First-principles data

crystal, symmetry, method, remark, result
Mg₅TiSn₂, "C222, orthorhombic", r²SCAN, -, mean atomic volume 21.2 Å3/atom
LuScS₂BrCl, "Pmm2, orthorhombic", TASK, doubtful, directionally averaged hole effective mass (harmonic mean) 0.739 m₀
K₂PBr₅, "I4mm, tetragonal", GGA-PBEsol, without LO-TO splitting, top zone-centre optical mode 383 cm⁻¹
GaAl₂Sb₃, "Imm2, orthorhombic", r²SCAN, -, "density ρ 4.611 g/cm^3; avg. NN distance r_NN 2.666 angstrom; lattice parameter along the a axis 4.366 angstrom; b 13.09 angstrom; c-axis lattice parameter 6.163 angstrom; ⟨d_NN⟩ (Sb site, 4-fold coordination) 2.671 angstrom"